DFT results

PBEsol predicts that halite-type GaN with dysprosium replacing 25% of the host cations (fully relaxed, single Ga36Dy12N48 SQS) (remark: not checked against measurements) has a lattice parameter a of 4.481 Å.